Relaxed structures from a DFT study of the etch step CF4(g) → CF3 (on 3 Ni) + F (on 2 Ni) (CF4 breaking its C-F bond) on bare Ni(100)

They can include metastable forms and reference structures, such as a clean host or a free molecule. Learned potentials proposed many of the starting structures, and made any amorphous part.

A slab (CF4Ni64, net moment 48.8 μB), relaxed in r2SCAN+rVV10 with the first 32 atoms held:
69
Lattice="9.8011 0 0 0 9.8011 0 0 0 22.5" pbc="T T F"
Ni 1.225 1.225 6
Ni 3.675 1.225 6
Ni 6.126 1.225 6
Ni 8.576 1.225 6
Ni 1.225 3.675 6
Ni 3.675 3.675 6
Ni 6.126 3.675 6
Ni 8.576 3.675 6
Ni 1.225 6.126 6
Ni 3.675 6.126 6
Ni 6.126 6.126 6
Ni 8.576 6.126 6
Ni 1.225 8.576 6
Ni 3.675 8.576 6
Ni 6.126 8.576 6
Ni 8.576 8.576 6
Ni 0 0 7.733
Ni 2.45 0 7.733
Ni 4.901 0 7.733
Ni 7.351 0 7.733
Ni 0 2.45 7.733
Ni 2.45 2.45 7.733
Ni 4.901 2.45 7.733
Ni 7.351 2.45 7.733
Ni 0 4.901 7.733
Ni 2.45 4.901 7.733
Ni 4.901 4.901 7.733
Ni 7.351 4.901 7.733
Ni 0 7.351 7.733
Ni 2.45 7.351 7.733
Ni 4.901 7.351 7.733
Ni 7.351 7.351 7.733
Ni 1.225 1.225 9.497
Ni 3.676 1.224 9.497
Ni 6.126 1.224 9.497
Ni 8.576 1.225 9.498
Ni 1.225 3.676 9.496
Ni 3.676 3.677 9.498
Ni 6.127 3.675 9.496
Ni 8.576 3.676 9.497
Ni 1.225 6.126 9.501
Ni 3.675 6.126 9.501
Ni 6.126 6.126 9.501
Ni 8.576 6.127 9.502
Ni 1.224 8.576 9.499
Ni 3.676 8.575 9.499
Ni 6.126 8.575 9.5
Ni 8.576 8.576 9.5
Ni 0 0.001 11.169
Ni 2.45 0.001 11.169
Ni 4.901 0.001 11.169
Ni 7.351 0.001 11.169
Ni 4.901 2.449 11.167
Ni 0.001 2.452 11.169
Ni 2.451 2.45 11.168
Ni 7.351 2.451 11.168
Ni -0.001 4.9 11.169
Ni 2.449 4.899 11.168
Ni 4.902 4.898 11.167
Ni 7.352 4.899 11.168
Ni 0 7.352 11.171
Ni 2.448 7.353 11.168
Ni 4.901 7.352 11.17
Ni 7.351 7.351 11.171
F 4.742 4.887 14.255
F 2.657 5.465 14.293
F 4.201 6.98 14.35
C 3.869 5.759 14.741
F 3.877 5.7 16.061

A slab (CF4Ni64, net moment 48.8 μB), relaxed in r2SCAN+rVV10 with the first 32 atoms held:
69
Lattice="9.8011 0 0 0 9.8011 0 0 0 22.5" pbc="T T F"
Ni 1.225 1.225 6
Ni 3.675 1.225 6
Ni 6.126 1.225 6
Ni 8.576 1.225 6
Ni 1.225 3.675 6
Ni 3.675 3.675 6
Ni 6.126 3.675 6
Ni 8.576 3.675 6
Ni 1.225 6.126 6
Ni 3.675 6.126 6
Ni 6.126 6.126 6
Ni 8.576 6.126 6
Ni 1.225 8.576 6
Ni 3.675 8.576 6
Ni 6.126 8.576 6
Ni 8.576 8.576 6
Ni 0 0 7.733
Ni 2.45 0 7.733
Ni 4.901 0 7.733
Ni 7.351 0 7.733
Ni 0 2.45 7.733
Ni 2.45 2.45 7.733
Ni 4.901 2.45 7.733
Ni 7.351 2.45 7.733
Ni 0 4.901 7.733
Ni 2.45 4.901 7.733
Ni 4.901 4.901 7.733
Ni 7.351 4.901 7.733
Ni 0 7.351 7.733
Ni 2.45 7.351 7.733
Ni 4.901 7.351 7.733
Ni 7.351 7.351 7.733
Ni 1.226 1.225 9.496
Ni 3.675 1.224 9.497
Ni 6.126 1.224 9.498
Ni 8.577 1.225 9.496
Ni 1.226 3.676 9.497
Ni 3.676 3.676 9.497
Ni 6.126 3.676 9.499
Ni 8.576 3.676 9.496
Ni 1.226 6.127 9.499
Ni 3.676 6.127 9.5
Ni 6.126 6.126 9.503
Ni 8.577 6.127 9.499
Ni 1.226 8.576 9.5
Ni 3.675 8.576 9.5
Ni 6.126 8.576 9.502
Ni 8.577 8.576 9.499
Ni 0 0.002 11.169
Ni 2.45 0.002 11.169
Ni 4.901 0.001 11.17
Ni 7.352 0.002 11.169
Ni 4.9 2.449 11.166
Ni 7.353 2.449 11.167
Ni 0.001 2.451 11.168
Ni 2.451 2.451 11.168
Ni 0.002 4.9 11.167
Ni 2.449 4.9 11.168
Ni 4.899 4.9 11.168
Ni 7.354 4.901 11.168
Ni 0 7.351 11.17
Ni 2.451 7.351 11.171
Ni 4.901 7.352 11.171
Ni 7.352 7.353 11.17
F 7.144 4.797 14.241
F 4.985 4.641 14.252
F 6.199 2.854 14.373
C 6.11 4.126 14.729
F 6.11 4.217 16.048
